| formula | space group | case | functional | remark | result |
|---|---|---|---|---|---|
| BaS$_{3}$Si | C2/m, No. 12 | on the lattice of BaSiSe3 | EV93 | - | conduction-band effective mass 0.82 m_e |
| Br$_{2}$Cl$_{2}$CuTl$_{2}$ | I4/mmm, No. 139 | - | vdW-DF-cx | doubtful: it includes the strain energy of another functional's geometry | E$_{form}$ -0.9 eV atom⁻¹ |